Computed values

Formula  Space group  System  Theory  Remark  Result
BaRbSb  Pnma  -  DFT-r2SCAN  -  E_f -0.9 eV per atom
MgGe3Se4  R3m  -  DFT-HSE06  -  calculated band gap 0.5 eV
TmCuZnS3  R3m  temperature: 300  r²SCAN+rVV10  -  κ_ph ∥ c (300 K, BTE, r2SCAN) 5.65 W m⁻¹ K⁻¹
Au3TaTe4  P-43m  temperature: 300  derived from AMSET without the carriers' screening of phonons (r²SCAN's bands fitted to HSE06's, with spin-orbit coupling), and from the phonons' Boltzmann equation (r²SCAN+rVV10)  -  n-type zT_max at 900 K with κ_lat extrapolated from 300 K 2.11
Mo2O5F2  Cm  -  DFT-HSE06  -  calculated band gap 1.6 eV
Sn2Zn3P4Te  I-4m2  bands: hse06, direction: fastest, kelvin: 300, field: 100, length: 50  ensemble Monte Carlo (on r²SCAN's valleys corrected by HSE06)  -  electron mobility parallel to the electric field (Monte Carlo) 1800 cm²/(V s)
VMg7O8  Fm-3m  -  r²SCAN+U  -  average volume per atom 9 Å³/atom
ZnPrRbS3  Cmcm  -  r²SCAN+rVV10  4f moments left out  magnetic moment 0.0 μ_B/atom
AcCsS2  R-3m  -  r²SCAN+rVV10  -  average volume per atom 35 Å³/atom
Ag2NiGa2Te5  Cm  -  DFT-HSE06  -  E_f -0.3 eV per atom
Y2TeS2  Immm  carriers: holes  PBEsol, with HSE06's band energies  -  hole mobility weighted by the density-of-states effective mass to the power 3/2 21 cm²/(V s); hole momentum relaxation time 11 fs; magnitude of the Seebeck coefficient at a hole concentration of 10¹⁸ cm⁻³ in that model 430 μV K⁻¹; m*_DOS,h (HSE06 bands) 0.68 m₀
Pt2P2S3  C2/c  (100) surface  DFT-r2SCAN  -  ionisation energy 6.1 eV
Pt3Ir2P10  P2_1/c  -  DFT-r2SCAN  -  E_f -0.8 eV per atom
V4CAs3  P6_3/mmc  (10-10) surface  DFT-r2SCAN  -  surface energy 1.9 J/m2
Bi2Sn2Pt2Ir3Hf4ScTe  Cm  -  DFT-HSE06  -  calculated band gap 0.7 eV
TaGdO3  Amm2  -  DFT-r2SCAN  -  shear modulus G 68 GPa; tensile modulus 181 GPa